HSE predicts that orthorhombic Rb$_{2}$CdGe (#63) has a computed largest gap near E$_{F}$ of 0.546 eV and a computed energy separation between the highest filled and lowest empty states of 0.546 eV.
MACE-MPA-0 (machine-learned potential) gives orthorhombic Co$_{2}$RuNiCu$_{3}$ (#42) an average volume per atom of 11.9 A^3/atom.
B3PW91 predicts that a neutral missing Y atom in rhombohedral LiYPo$_{2}$ (#166) (28-atom simulation cell) (remark: doubtful) has a total magnetization of the cell of 3 μB.
HSE gives substitutional Mg on the Ag site in tetragonal Au$_{5}$Ag (#123) (1 out of 4) a substitution energy E$_{sub}$ of -1.24 eV.
GGA-PBEsol predicts that tetragonal CaCo$_{2}$Sn$_{2}$ (#139) has a frequency of the lowest Γ-point optical mode (negative values denote imaginary frequencies) of 81.91 cm^-1.
mBEEF predicts that a neutral missing Mo atom (site 2 of 3) in trigonal Zr$_{2}$TiMo$_{3}$N$_{6}$ (#149) (36-atom simulation cell) has a DOS within ~0.4 eV of E$_{F}$ of 0.354 states/eV per atom.
GGA-PBEsol gives the (11-20) surface of CrN2 (P-6m2) (8.0 Å film) a magnetic moment of 0.22 μ_B/atom.
r²SCAN gives trigonal YIr$_{2}$O$_{6}$ (#162) (remark: not the ground state) a lattice parameter along the a axis of 5.204 angstrom, a c-axis lattice parameter of 4.781 angstrom, a ρ of 8.431 g/cc, a nearest-neighbor distance averaged over all atoms of 2.015 angstrom and a minimum nearest-neighbour distance of 1.981 angstrom.
optB88-vdW predicts that substitutional Pd on the Rh site (site 2 of 4) in rhombohedral Ca$_{3}$Rh$_{8}$In (#160) (1 out of 32) has a DOS within ~0.4 eV of E$_{F}$ of 1.020 states/eV per atom.
GGA-PBEsol gives YScN2 (R-3m) an average volume per atom of 12.7 A^3/atom.
OFR2 gives neutral interstitial H in monoclinic In$_{4}$GaAlAs$_{6}$ (#6) (24 atoms per supercell, pure elements as reference) (remark: doubtful: it includes the strain energy of another functional's geometry) a defect formation energy of 1.27 eV.
PET-OMat-S (machine-learned potential) predicts that substitutional Si on the B site (site 2 of 2) in rhombohedral InGa$_{2}$B$_{2}$As$_{5}$ (#160) (1 out of 8) has a substitution energy E$_{sub}$ of -0.74 eV.
HSE predicts that trigonal GaB$_{3}$N$_{3}$P (#156) has a computed band gap E$_{g}$ of 1.44 eV.
GGA-PBEsol predicts that tetragonal Zn$_{2}$STe (#122) has an elastic constant C$_{44}$ of 40.08 GPa, a Poisson's ratio (Voigt–Reuss–Hill average) of 0.301, a v$_{L}$ (polycrystal) of 4.410 km s⁻¹, an isotropic aggregate V$_{S}$ of 2.353 km s⁻¹ and a Debye characteristic temperature from elastic data of 274.3 K.
LDA predicts that orthorhombic NaCuCd$_{4}$In$_{2}$S$_{8}$ (#38) has an electron effective mass m* of 0.10 m_0.
HISS+SOC gives a (010)-oriented monoclinic Cu$_{2}$CdGeS$_{3}$Te surface (#8) (4.0 Å slab) an E$_{vac}$ − E$_{VBM}$ of 6.46 eV.
GGA-PBEsol gives substitutional Cd on the Cu site in delafossite YCuO$_{2}$ (#166) (1 out of 7) a substitution energy E$_{sub}$ of 1.01 eV.
GGA-PBEsol predicts that Ta2Nb5Co6 (R-3m) has an elastic constant C$_{33}$ of 397.3 GPa, an elastic constant C$_{44}$ of 83.51 GPa, a Poisson's ratio (Voigt–Reuss–Hill average) of 0.303, a v$_{L}$ (polycrystal) of 5.907 km s⁻¹, an isotropic aggregate V$_{S}$ of 3.140 km s⁻¹ and a Debye characteristic temperature from elastic data of 434.9 K.
r²SCAN gives a (10-10) film of K2AlF6 (about 10 Å thick (on the ordered crystal's own axes), with Na for the outermost K) an electron work function of 8.80 eV.
r²SCAN predicts that the (100) surface of Sr2CuO2ClI (I4mm) (9.9 Å film) has a DOS within ~0.2 eV of E$_{F}$ of 0.289 states/eV per atom.
r2SCAN+D4+SOC predicts that the (001) surface of CsLiCu2Br4 (I222) (13.5 Å film) (remark: doubtful: it includes the strain energy of another functional's geometry) has a γ$_{surf}$ of 0.14 J/m^2.
r²SCAN gives a (110)-oriented tetragonal MoNiCu$_{2}$ surface (#99) (9.1 Å slab) a nearest-neighbor distance averaged over all atoms of 2.471 angstrom, a film thickness t from the outermost nuclear positions of 7.240 angstrom and a minimum nearest-neighbour distance of 2.429 angstrom.
GGA-PBEsol predicts that monoclinic YFeF$_{6}$ (#12) has a computed band gap E$_{g}$ of 1.45 eV.
r²SCAN gives a (001)-oriented monoclinic Pd$_{2}$Au$_{2}$AgCu$_{2}$ surface (#12) (17.7 Å slab) a γ$_{surf}$ of 1.44 J/m^2.